| Formula | Space group | Functional | Energy separation ΔE to the next valence band [eV] |
|---|---|---|---|
| As3Ca3In | Pnma | r²SCAN+rVV10 | 0.00 |
| AgC2N5 | P2_1/c | r²SCAN | 0.00 |
| RbCe2SbS8 | Cm | r²SCAN+rVV10 | 0.05 |
| C15H12F3N3 | P-1 | r²SCAN+rVV10 | 0.00 |
| C3H6BiI2NS2 | C2/c | r²SCAN+rVV10 | 0.00 |
| Cl6DyRb3 | P2_1/c | r²SCAN+rVV10 | 0.00 |
| LiLaNiSn | F-43m | r²SCAN | 0.02 |
| SiC3H9Cl | P2_1/m | r²SCAN+rVV10 | 0.00 |
| C14H12O4 | P-1 | r²SCAN+rVV10 | 0.00 |
| RuTeSe | Fdd2 | r²SCAN | 0.28 |
| C6H10N2O2 | P-1 | r²SCAN+rVV10 | 0.16 |
| AuF6Rb | R-3 | r²SCAN | 0.00 |